Formula, System, Method, Remark, Activation energy of the vacancy hop relative to Zr's own (barrier difference less binding) [eV]
substitutional boron on an zirconium site in a-Ru50Zr50, averaged over the different sites, RPBE on r2SCAN geometries, the same calculation in r2SCAN missed its lab check; a learned potential made the glass; some hops differ from the host atom's; only 1 site gave a value; sites were chosen for an easy hop of the host's atom, 0.48
substitutional magnesium on an zirconium site in a-Cu50Zr50, averaged over the different sites, RPBE on r2SCAN geometries, the same calculation in r2SCAN missed its lab check; a learned potential made the glass; only 1 site gave a value; sites were chosen for an easy hop of the host's atom, 0.07